Simulation summary

1. Si(111) with one H on each top Si atom, etch step (*Si)SiH2(OH) → *Si(OH) + SiH2(g) (SiH2 leaving), simulation cell with a 1.15 nm² cross-section parallel to the surface: HSE06-D3(BJ)//r2SCAN+rVV10 (remark: r2SCAN+rVV10 missed its lab check on desorption; a structure isn't fully relaxed) reaction energy (to the separated products) 3.17 eV
2. amorphous Ga-Zn oxide (Ga:Zn = 1:5), Zn atom (neighbours O at 1.96, 1.99, 2.13 and 2.22 Å; H at 1.86 Å; nearest metal Zn at 2.77 Å; 1.86 Å from the defect) at an O vacancy holding one H (charge 0; as H on metal; the missing O was bonded to 4 Zn; nearest metals Zn at 1.9 Å, Zn at 1.9 Å, Zn at 1.9 Å, Zn at 2.7 Å and Zn at 2.9 Å): LAK on r2SCAN geometries (remark: a learned potential made the glass; it may ionize in a larger cell; this form is never the stable one in HSE06) net s spin on the atom (in its PAW sphere) 0.007 electrons, net p spin on the atom (in its PAW sphere) 0.008 electrons, net d spin on the atom (in its PAW sphere) 0.004 electrons
3. reaction MoBr4* + SiCl3* → MoBr3* + SiBrCl3* on Mo/Si-terminated tetragonal MoSi2(110): harmonic transition-state theory on r2SCAN+rVV10//rev-vdW-DF2 (remark: the same calculation in rev-vdW-DF2 missed its lab check on barriers; close to its periodic image, so may depend on the cell's size; a much lower path may exist) log10 of the forward rate constant in s⁻¹ (200 °C, per site at unit coverages) -2.4, log10 of the forward rate constant in s⁻¹ (300 °C, per site at unit coverages) 0.2, log10 of the forward rate constant in s⁻¹ (400 °C, per site at unit coverages) 2.1, log10 of the backward rate constant in s⁻¹ (300 °C, per site at unit coverages) 8.6
4. EtSH adsorbed on chlorinated rutile TiO2(110), with 2.6 terminal Cl and 2.6 bridging Cl per nm², molecular adsorption, coverage 0.87 nm⁻²: HSE06-D3//r2SCAN+rVV10 (remark: not checked against measurements; depends on the slab's thickness) adsorption energy (negative if bound) -1.42 eV